DFT results

Compound; Space group; System; experimental value; Method; Remark; Result
Ga2AlP3 (gallium aluminum phosphide); Cm; under 3 GPa pressure; -; PBEsol+D3; -; hole effective mass mh* harmonically averaged over directions 0.318 m₀
HgMg2S2Te; Imm2; -; -; PBEsol; -; incompressibility 49 GPa
Ni3GaVSe8 (nickel gallium vanadium selenide); R3m; -; -; PET-OMat-S (machine-learned potential); -; formation energy -0.38 eV atom⁻¹
CsHfBr3 (cesium hafnium bromide); P63/mmc; -; -; PBEsol; -; lowest optical-branch frequency at the BZ center (negative for an imaginary mode) 14.16 cm^-1
Pd-Sn compound PdSn6; P4/mmm; -; -; WC; -; theoretical band-gap energy 0.00 eV
Co-Pt-Ni-Ga compound CoPtNiGa; P4/nmm; -; -; MACE-MPA-0 (machine-learned potential); -; formation energy -0.25 eV atom⁻¹
ZnAl2SnN4 (zinc aluminum tin nitride); Pm; Pm ordering, 46% unlike pairs; -; r²SCAN+D3(BJ); -; volume 11.8 A^3/atom
Mn-Co-Sn compound MnCo2Sn; I4/mmm; -; MnCo2Sn (L21): saturation moment per atom 1.27 μB (spontaneous magnetisation at 4.2 or 5 K); PBEsol; not the ground state; magnetic moment 0.00 μ_B/atom
In4Au4PdNi3Pt4; I4mm; -; -; PBEsol; -; volume 15.7 A^3/atom
TlNO2; P3121; -2.4% (0001) biaxial strain; -; r²SCAN; -; "hole effective mass mh* harmonically averaged over directions 1.462 m₀; strain energy Es 3.371 meV/atom; mean biaxial stress (tension positive) -1.195 GPa"
Ta-Ag compound TaAg3; Fm-3m; -; -; HSE06; -; volume 17.2 A^3/atom
Zr-Mn-Pt compound ZrMnPt2; I-4m2; parallel spin alignment; -; HLE17; -; "electronic DOS in a window of about ±0.4 eV centered on the Fermi energy 0.545 states/eV per atom; near-EF spin polarization -44.62 %; highest spin moment of any atom 4.003 Bohr magnetons"